{"formula": "Nb8Mo6FeNi", "sg": "Fmmm", "xc": "PBEsol", "density of states N(E) averaged over approximately EF ± 0.4 eV [states/eV per atom]": 0.786, "ΔH_mix relative to Nb4Mo3Fe (Pmmm) and Nb4Mo3Ni (Pmmm) [meV per atom]": 2.317}
{"formula": "YZr3Al8", "sg": "R3m", "case": "Sc substituting for Zr (next to 12 Al and 4 Zr), 1 in 12", "xc": "PBEsol", "density of states N(E) averaged over approximately EF ± 0.4 eV [states/eV per atom]": 0.414}
{"formula": "Fe6GeSi", "sg": "P4/mmm, #123", "case": "neutral iron-on-germanium antisite (Fe_Ge), 32-atom cell", "xc": "PBEsol+DMFT", "largest long-lived d-shell local moment in the paramagnetic state [μB]": 1.379, "largest instantaneous d-shell magnetic moment [μB]": 2.120}
{"formula": "LaBi3In4O12", "sg": "Pm, #6", "xc": "LDA", "volume [A^3/atom]": 14}
{"formula": "AuAg", "sg": "P-6m2, #187", "case": "(11-20) face, 4.3 Å film", "xc": "WC", "vacuum work function [eV]": 5.0}
{"formula": "Hf4CN3", "sg": "P4/mmm, #123", "case": "(110) face, 4.5 Å film", "xc": "SevenNet-0 (machine-learned potential)", "surface energy σ [J/m^2]": 1.3}
{"formula": "Hf3Rh2In3", "sg": "P-62m, #189", "case": "iron at the rhodium position (Fe_Rh), 1 in 6", "xc": "SevenNet-0 (machine-learned potential)", "substitution energy [eV]": 1.1}
{"formula": "RhCu5", "sg": "P4/mmm", "xc": "PBEsol", "density of states N(E) averaged over approximately EF ± 0.2 eV [states/eV per atom]": 0.677}
{"formula": "CaMgIn", "sg": "I4/mmm, #139", "case": "neutral indium-site vacancy (V_In), 30-atom cell", "xc": "HSE06", "density of states N(E) averaged over approximately EF ± 0.4 eV [states/eV per atom]": 0.507}
{"formula": "Nb3Mn8Si", "sg": "P3m1, #156", "case": "neutral niobium-site vacancy (V_Nb) (next to 12 Mn and 4 Nb), 36-atom cell, from the pure elements", "xc": "MACE-MPA-0 (machine-learned potential)", "E_form [eV]": 3.5}
{"formula": "Ir4Cu3O12", "sg": "Im-3, #204", "case": "neutral copper-on-iridium antisite (Cu_Ir), 38-atom cell", "xc": "r²SCAN", "mean outward displacement of first-shell atoms from the defect site [Å]": 0.040, "maximum atomic displacement in the host lattice [Å]": 0.179}
{"formula": "Ga3AlAs4", "sg": "R3m", "case": "Si substituting for Al (site 2 of 2), 1 in 6", "xc": "PBEsol", "remark": "doubtful: it relaxed to a cell whose proportions differ from the given one's by over 8%", "substitution energy [eV]": 1.6}
{"formula": "Ta6MoC7", "sg": "C2/m", "case": "V substituting for Ta (site 1 of 3), 1 in 18", "xc": "TM", "density of states N(E) averaged over approximately EF ± 0.4 eV [states/eV per atom]": 0.341}
{"formula": "double perovskite Ba2HoNbO6", "case": "(110) face, 5.9 Å film", "xc": "r²SCAN", "maximum site-projected spin moment [μB]": 3.884}
{"formula": "Ti3NbPt12", "sg": "P4/mmm", "case": "neutral Ti vacancy (site 1 of 2), 32-atom cell", "xc": "r²SCAN", "density of states N(E) averaged over approximately EF ± 0.4 eV [states/eV per atom]": 0.489}
{"formula": "Sc2Cu2Zn3", "sg": "C2/m", "case": "(100) surface, 4.2 Å film", "xc": "LDA", "vacuum work function [eV]": 3.3}